Calculated properties

formula & symmetry & system & method & remark & result \\
\hline
C14 HfFe2 & P63/mmc & (10-10) surface, 4.2 Å film & r2SCAN & - & surface formation energy 2.50 J m⁻² \\
tetradymite-type Bi$_2$Te$_2$Se & R$\bar{3}$m & point defect C$_\text{Se}$, 1 in 7 & HSE06+D3(BJ) & - & ΔE$_{sub}$ 6.25 eV \\
TaMn2Si & Fm-3m & - & r2SCAN & - & DOS within ~0.2 eV of E$_F$ 0.641 states/eV per atom; mean magnitude of the group velocity on the Fermi surface 2.587 10⁵ m/s; spin polarization ratio near the Fermi energy -98.73 %; maximum spin magnetic moment on a single atom 0.650 μB \\
PdNb$_2$S$_6$ & C2/m & point defect V$_\text{Nb}^{0}$, 27-atom cell, from the pure elements & optB88-vdW & doubtful: it includes the strain energy of another functional's geometry & defect formation energy 6.56 eV \\
Au$_2$C$_3$Se$_3$ & P$\bar{1}$ & - & PBEsol & - & theoretical density 7.309 g/cc; avg. NN distance r$_{NN}$ 1.869 angstrom; lattice parameter a 4.447 angstrom; lattice constant b 8.582 angstrom; cell parameter along the c axis 9.035 angstrom; mean nearest-neighbour distance of Se 1.929 angstrom \\
Sb$_{10}$Se$_3$ & R$\bar{3}$m & point defect V$_\text{Sb}^{0}$ (site 3 of 5), 52-atom cell, Sb-rich & r²SCAN+D3(BJ) & - & defect formation energy 1.97 eV \\
BaSrFe$_2$O$_6$ & P4/mmm & point defect V$_\text{Ba}^{0}$, 40-atom cell & MS-B86bl & - & DOS within ~0.4 eV of E$_F$ 0.255 states/eV per atom; spin polarization ratio near the Fermi energy -18.25 %; maximum spin magnetic moment on a single atom 3.175 μB \\
Ni$_3$GeSe$_4$ & I$\bar{4}$2m & - & vdW-DF-cx & - & DOS within ~0.2 eV of E$_F$ 0.759 states/eV per atom \\
X2-scandium oxyorthosilicate & - & point defect He$_\text{i}^{0}$, 32-atom cell, from the pure elements & PET-OMAD-S (machine-learned potential) & - & defect formation energy 0.88 eV \\
Y$_2$Pd$_4$ZnSi$_3$ & P$\bar{4}$m2 & point defect V$_\text{Pd}^{0}$ (site 1 of 3), 30-atom cell & HSE06 & - & DOS within ~0.4 eV of E$_F$ 0.401 states/eV per atom \\
TaMo & P4mm & (110) surface, 6.8 Å film & r2SCAN & - & calculated energy gap 0.00 eV \\
Pb$_2$VO$_4$ & I4/mmm & - & HSE06 & - & maximum spin magnetic moment on a single atom 0.860 μB \\
Nb$_8$Ru & - & (101)-oriented film, about 9 Å thick ({310} on the underlying cubic axes), with Hf for the outermost Nb & PBEsol & - & avg. NN distance r$_{NN}$ 2.713 angstrom; vertical height h between the lowest and highest atoms 8.229 angstrom; d$_{NN}$ between a substituted site and the rest of the film 2.643 angstrom \\
Cd$_3$ZnSTe$_3$ & Amm2 & point defect V$_\text{Te}^{0}$ (next to 3 Cd and 1 Zn), 32-atom cell & r2SCAN & - & calculated largest spacing between adjacent energy levels near the Fermi level 1.171 eV; calculated highest occupied to lowest unoccupied eigenvalue gap 1.171 eV \\
Y$_3$Rh$_2$AgIn$_3$ & P$\bar{6}$2m & - & r2SCAN & - & E$_{form}$ -0.73 eV atom⁻¹ \\
SrMg$_6$Al$_2$ & P4/mmm & point defect N$_\text{i}^{0}$, 72-atom cell & HISS & - & DOS within ~0.4 eV of E$_F$ 0.368 states/eV per atom \\
KIrS2 & P-3m1 & - & r2SCAN & - & E$_{form}$ -0.89 eV atom⁻¹ \\
Co4Al & C2/m & - & r2SCAN & doubtful & mean atomic volume 11.5 Å^3/atom \\
Al4P2AsSb & Amm2 & neutral As-on-Sb antisite, 48-atom cell & r2SCAN & - & average outward relaxation of the first-neighbor shell around the defect -0.142 angstrom; largest displacement magnitude among host-lattice atoms 0.146 angstrom \\
ZrCo$_4$Au & F$\bar{4}$3m & point defect Co$_\text{Au}^{0}$, 24-atom cell, from the pure elements & WC & doubtful: it includes the strain energy of another functional's geometry & defect formation energy 0.86 eV \\
Sc$_3$Ru$_2$NiSn$_3$(10$\bar{1}$0) slab & P$\bar{6}$2m & 19.2 Å film & PBEsol & - & DOS within ~0.2 eV of E$_F$ 0.772 states/eV per atom \\
CsPdBr$_3$(010) slab & C2/m & 5.4 Å film & HSE06 & - & calculated smallest valence-to-conduction band gap at the same k-point 3.079 eV \\
MoPt$_2$Si$_3$ & Pmc2$_1$ & point defect V$_\text{Pt}^{0}$ (10-fold site), 24-atom cell & r²SCAN+SOC & - & DOS within ~0.4 eV of E$_F$ 0.250 states/eV per atom \\
Sr$_2$Au$_3$Ga$_6$ & P31m & point defect V$_\text{Au}^{0}$, 33-atom cell, from the pure elements & r²SCAN+SOC & doubtful: it includes the strain energy of another functional's geometry & defect formation energy 1.53 eV \\
Mo$_2$GaC & - & (10$\bar{1}$0)-oriented film, about 8 Å thick, with Sn for the outermost Ga & vdW-DF3-opt1 & - & electron work function 4.47 eV \\
Sr$_3$Pd$_2$Ge$_4$(110) slab & C2/m & 7.8 Å film & HISS & doubtful: it includes the strain energy of another functional's geometry & surface formation energy 0.89 J m⁻² \\
ScAgZnAl(110) slab & F$\bar{4}$3m & 4.5 Å film & PBEsol & - & surface formation energy 1.34 J m⁻² \\
Co$_2$Ge$_3$Sn & Aem2 & - & PET-OMat-S (machine-learned potential) & - & polycrystalline shear modulus in the Voigt-Reuss-Hill approximation 49.73 GPa; modulus of elasticity (Hill average) 130.3 GPa; highest phonon frequency at q = 0 for the cell used in the calculation 237.6 cm^-1; ν$_H$ 0.310; aggregate compressional wave velocity V$_P$ 4.766 km s⁻¹; v$_t$ (polycrystal) 2.500 km s⁻¹ \\
HgZn3S4 & P-43m & Ag substituting for Hg, 1 in 4 & PBEsol & - & ΔE$_{sub}$ 0.91 eV \\
La$_3$MnGaSe$_7$ & P6$_3$ & point defect V$_\text{Se}^{0}$ (site 2 of 3), 24-atom cell & PBEsol & not the ground state & total magnetic moment per cell 10 μB; maximum spin magnetic moment on a single atom 4.260 μB \\
Ca5LaN4 & C2/m & (100) surface, 15.2 Å film & r²SCAN+SOC & - & surface formation energy 0.61 J m⁻² \\
Ti3Rh4Au & R-3m & - & r2SCAN & - & DOS within ~0.4 eV of E$_F$ 0.713 states/eV per atom \\